Computed values

RbCdBiBr2Cl4 (C2) / PET-OMAD-S (machine-learned potential) / bulk modulus: 13 GPa
NiCu2Al3 (P4/mmm) / DFT (PBEsol) / bulk modulus: 145 GPa
Ti3Fe5RuGe3 (Imm2) / DFT (PBEsol) / bulk modulus: 236 GPa
Hf2Zr2TiN5 (I4mm) / PET-OMat-S (machine-learned potential) / bulk modulus: 246 GPa
BaTiV2O8 (C2/m) / MACE-MPA-0 (machine-learned potential) / bulk modulus: 48 GPa
Ag3ZnIn8 (Pm-3m) / DFT (PBEsol) / bulk modulus: 58 GPa
Ta2Nb2Ru (I4/mmm) / DFT (PBEsol) / bulk modulus: 225 GPa
Ir6Pt4NiPd (P-1) / SevenNet-l3i5 (machine-learned potential) / bulk modulus: 300 GPa
Ba2MnSi3 (Fmmm) / SevenNet-0 (machine-learned potential) / bulk modulus: 44 GPa
Ni2SnO4 (Fd-3m) / MACE-MPA-0 (machine-learned potential) / bulk modulus: 173 GPa
MgIrGe (P4/nmm) / MACE-MPA-0 (machine-learned potential) / bulk modulus: 113 GPa
Hf2WAl3 (R-3m) / hybrid DFT (HSE06) / bulk modulus: 154 GPa
Mg6SiCTe2 (Fm-3m) / DFT-LDA / bulk modulus: 60 GPa
Na2AgAsS4 (I-4) / SevenNet-l3i5 (machine-learned potential) / bulk modulus: 23 GPa
Fe3Si4 (C2/m) / SevenNet-l3i5 (machine-learned potential) / bulk modulus: 161 GPa
Cs2KIrH6 (Fm-3m) / PET-MAD-S 1.6 (machine-learned potential) / bulk modulus: 23 GPa